Simulation summary

HSE06 predicts that Rb₂CdO₂ (P2₁/c, #14) has a calculated minimum direct band gap of 2.49 eV.

r2SCAN predicts that Sc₃PdCu (P4/nmm, #129) has a largest atomic magnetic moment of 0.35 Bohr magnetons, a spontaneous magnetization of 0.03 T and a magnitude of the spin polarization at the Fermi level of 1 %.

r2SCAN predicts that HfNi₃Cu₂ (0001) (R3m, #160) (slab: large) has a r2SCAN-calculated hydrogen adsorption energy ΔE_H of -0.87 eV, a r2SCAN-calculated nitrogen adsorption energy ΔE_N of -0.87 eV and a r²SCAN adsorption energy difference ΔE_H* − ΔE_N* of 0.00 eV.

r2SCAN+rVV10 gives Cs₃K₈SbTe₄ (I4/m, #87) an average volume per atom of 46 Å^3/atom.